Calculated properties

Formula & Symmetry & System & Method & Remark & Result \\
\hline
TiHf$_{2}$Si$_{6}$ & No. 21 & neutral vacancy on the hafnium sublattice (VHf), calculated in a cell of 36 atoms & GGA-PBE & - & average DOS within approximately ±0.4 eV of the Fermi level 0.429 states/eV per atom \\
RuPtPd$_{4}$Bi$_{6}$ & No. 148 & - & GGA-PBEsol & - & average DOS within approximately ±0.4 eV of the Fermi level 0.549 states/eV per atom; formation energy referenced to the R$\bar{3}$c phases of PtPd$_{2}$Bi$_{3}$ and RuPd$_{2}$Bi$_{3}$ -0.189 meV per atom \\
Hf$_{2}$ZrNbO$_{8}$ & No. 38 & neutral niobium self-interstitial (Nb$_\text{i}$), calculated in a cell of 24 atoms & r²SCAN & doubtful & average DOS within approximately ±0.4 eV of the Fermi level 0.368 states/eV per atom \\
ScNbS2Se2 & P3m1 & - & PBE+D3(BJ) & doubtful & average DOS within approximately ±0.4 eV of the Fermi level 0.736 states/eV per atom \\